Formula & System & Method & Remark & Mean ICOHP of the intact back bonds to Si before the modification (lifted surface Si bonded to 2 Cl and 1 H of the added atoms) [eV] & Mean ICOHP of the intact back bonds to Si after the modification (lifted surface Si bonded to 2 Cl and 1 H of the added atoms) [eV] \\
\hline
H-saturated Si(111) (one H bonded to each top Si atom) after 5.2 HCl per nm² have been adsorbed & 1.15 nm² cell & r2SCAN+rVV10 & a rebuilt layer, which a real surface needn't reach; from a provisional projection & -5.55 & -5.59 \\